When Cr(CO)₆ on an a-Al₂O₃ surface with an OH density of 7.2 nm⁻² (molecular adsorption, coverage 0.90 nm⁻²) is calculated with r2SCAN+rVV10 (remark: one small patch, and a learned potential made the glass; the surface is metastable, as it has a lower form; a bond of the surface opens), the net Bader charge on the adsorbate is -0.04 e and the vacuum level shift on adsorption is 0.11 eV.
We ran rev-vdW-DF2 on H₂O on acac-precovered Ru(101̄5) (1.8 acac/nm²) (1.69 nm² cell, acac: acetylacetonate) and found that its net Bader charge on the adsorbate is 0.07 e, its work function change on adsorption is 0.04 eV and its highest harmonic wavenumber of the adsorbate is 3553 cm-1.
When Hf(MeCp)2Me(OMe) adsorbed on TiN(111), with a full layer of NH in the places of the next N (molecular adsorption, coverage 0.68 nm⁻²) is calculated with r2SCAN+rVV10 (remark: an idealized termination), the net Bader charge on the adsorbate is -0.01 e and the work function change on adsorption is 0.25 eV.
We ran rev-vdW-DF2 on Ti(CH3CH(CH3)O)2 adsorbed on Si/Ti-terminated Ti5Si3(0001) (remark: the program warned about an electronic state) and found that its net Bader charge on the adsorbate is -0.01 e, its work function change on adsorption (one adsorbate per 1.44 nm²) is -0.93 eV and its highest harmonic wavenumber of the adsorbate is 3016 cm-1.